pristine molybdenum (110) substrate, C atom (bonded to 2 C and S, and to Mo of the surface) of intact adsorbed PhSH, surface concentration Γ = 0.89 nm⁻²; r2SCAN ΔSCF on r2SCAN+rVV10 geometries (remark: not checked against measurements; at best metastable, as a reacted form is lower); core-level C 1s binding-energy shift (relative to C bonded to 2 C and S in gaseous PhSH, after adding the adsorbate-free surface's work function) -1.78 eV; initial-state part of the C 1s shift (relative to C bonded to 2 C and S in gaseous PhSH, after adding the adsorbate-free surface's work function) 1.15 eV; final-state (screening) part of the C 1s shift (relative to C bonded to 2 C and S in gaseous PhSH, after adding the adsorbate-free surface's work function) -2.93 eV
a-SiO₂ with OH coverage of 4.1 nm⁻², C atom (in C4H12NSi; bonded to N and 3 C) of the adsorbed product of the step O-H* + SiH2(NHtBu)2 → O-SiH2(NHtBu)* + tBuNH2, surface concentration Γ = 0.69 nm⁻²; PBEsol ΔSCF on r2SCAN+rVV10 geometries (remark: not checked against measurements; one small patch, and a learned potential made the glass; the surface is metastable, as it has a lower form; the product may have lower forms); core-level C 1s binding-energy shift (relative to C bonded to N and 3 C in gaseous SiH2(NHtBu)2) 0.16 eV
hydroxyl-covered (0001) face of alpha-Al₂O₃ bearing 15.3 bridged OH groups per square nanometre, C atom (in C7H9Ru; bonded to 3 H and C) of the adsorbed product of the step O-H* + Ru(EtCp)2 → O-Ru(EtCp)* + EtCpH, surface concentration Γ = 0.73 nm⁻²; HSE06 ΔSCF on r2SCAN+rVV10 geometries (remark: not checked against measurements; the product may have lower forms); core-level C 1s binding-energy shift (relative to C bonded to 3 H and C in gaseous Ru(EtCp)2) -0.99 eV
pristine ruthenium (0001) substrate, C atom (in C14H17Ru; bonded to 3 C and Ru; C-C 1.44 to 1.50 Å, C-Ru 2.18 Å) of the adsorbed product of the step Ru(EtCp)2 → C14H17Ru* + H* (Ru(EtCp)2 dissociates at a C-H bond of an ethyl's CH3), surface concentration Γ = 0.99 nm⁻²; r2SCAN ΔSCF on r2SCAN+rVV10 geometries (remark: not checked against measurements; the product may have lower forms); core-level C 1s binding-energy shift (relative to C bonded to 3 C and Ru in gaseous Ru(EtCp)2, after adding the adsorbate-free surface's work function) 0.45 eV; initial-state part of the C 1s shift (relative to C bonded to 3 C and Ru in gaseous Ru(EtCp)2, after adding the adsorbate-free surface's work function) 2.57 eV; final-state (screening) part of the C 1s shift (relative to C bonded to 3 C and Ru in gaseous Ru(EtCp)2, after adding the adsorbate-free surface's work function) -2.12 eV
pristine rhodium (111) substrate, C atom (in C4H10AlO; bonded to 3 H and Al) of reacted AlMe2(OiPr) (split into C4H10AlO (on Rh) and CH3 (on Rh)), surface concentration Γ = 1.01 nm⁻²; r2SCAN ΔSCF on r2SCAN+rVV10 geometries (remark: not checked against measurements; other products may be lower); C 1s core-level shift (CLS) with respect to carbon bonded to 3 H and one Al in the free dimethylaluminium isopropoxide molecule, after adding the work function of the surface without the adsorbate -1.09 eV; initial-state part of the C 1s shift (relative to C bonded to 3 H and Al in gaseous AlMe2(OiPr), after adding the adsorbate-free surface's work function) 0.87 eV; final-state (screening) part of the C 1s shift (relative to C bonded to 3 H and Al in gaseous AlMe2(OiPr), after adding the adsorbate-free surface's work function) -1.96 eV
NH₂/NH-terminated β-Si₃N₄(0001) with 6.0 NH₂ nm⁻² and 6.0 NH nm⁻², C atom (bonded to H, 2 C and Mg; one of 7 alike) of intact adsorbed MgCp2, surface concentration Γ = 0.67 nm⁻²; PBEsol ΔSCF on r2SCAN+rVV10 geometries (remark: not checked against measurements; partly dissociated, with a bond stretched by over 18%); C 1s binding energy shift relative to C bonded to H, 2 C and Mg in gas-phase MgCp2 -1.99 eV
amorphous HfO2 with 6.7 OH per nm², C atom (bonded to 3 H and C; one of 3 alike) of intact adsorbed NEt3, coverage 0.84 per nm²; PBEsol ΔSCF on r2SCAN+rVV10 geometries (remark: not checked against measurements; one small patch, and a learned potential made the glass); core-level C 1s binding-energy shift (relative to C bonded to 3 H and C in gaseous NEt3) -0.82 eV
clean Si-Co-Si trilayer-terminated CoSi₂(111), C atom (in C2H6ClSi; bonded to 3 H and Si; one of 2 alike) of reacted SiMe2Cl2 (split into C2H6ClSi (on Co) and Cl (on Co and Si)), surface concentration Γ = 0.91 nm⁻²; RPBE ΔSCF on r2SCAN+rVV10 geometries (remark: not checked against measurements; other products may be lower); core-level C 1s binding-energy shift (relative to C bonded to 3 H and Si in gaseous SiMe2Cl2, after adding the adsorbate-free surface's work function) -2.26 eV